First-principles data

Q: What does r2SCAN give for cubic W3UN8 [Pm-3m]?
A: The average nearest-neighbour interatomic distance is 2.147 Å, the a is 4.987 Å, the mean interatomic distance between uranium and its 8 nearest neighbouring atoms is 2.219 Å and the mean interatomic distance between tungsten and its 8 nearest neighbouring atoms is 2.140 Å.

Q: What does HSE06 give for the (101) surface of Hf3Si2 [P4/mbm] (8.0 Å film)?
A: The electronic density of states near the Fermi level (within about 0.2 eV) is 0.535 states/eV per atom.